Simulation summary

We ran HSE on Mn2Co4ZnIn in P4/mmm (remark: doubtful: it includes the strain energy of another functional's geometry) and found that its excess enthalpy over a mechanical mixture of Fm-3m MnCo2Zn and Fm-3m MnCo2In is 7.387 meV/atom.

We ran GGA-PBEsol on Mn4Co8ZnIn3 in Pm-3m and found that its excess enthalpy over a mechanical mixture of Fm-3m MnCo2Zn and Fm-3m MnCo2In is 6.675 meV/atom, its modulus of rigidity (Hill average) is 76.74 GPa, its Young's modulus (Voigt–Reuss–Hill average) is 202.5 GPa, its highest Gamma-point phonon wavenumber of the calculated cell is 281.5 1/cm, its Poisson's ratio (Hill) is 0.320 and its speed of sound (longitudinal, polycrystalline) is 5.583 km s⁻¹.